Calculated properties

Formula; Method; Nearest-neighbour distance to S at the preferred adsorption site [angstrom]; Vertical distance above the outermost atom of the clean surface, at the minimum-energy site [angstrom]; Bader charge at the most stable site [e]; Adatom local spin magnetic moment, magnitude, by Hirshfeld analysis at the energetically most favorable site [μ_B]
single Pt adatom on a MoS₂ monolayer; r²SCAN+rVV10; 2.28; 1.21; 0.09; 0.00